First-principles data

crystal & system & method & result \\
\hline
gaseous OsF2 & name: osmium difluoride & ωB97X-D3(BJ) & centre-to-ligand Os–F distance 1.885 Å; angle F-Os-F 180 ° \\
gaseous OsF⁻ & quintet, anion of: osmium monofluoride & ωB97X-D3(BJ) & distance between Os and F 2.007 Å \\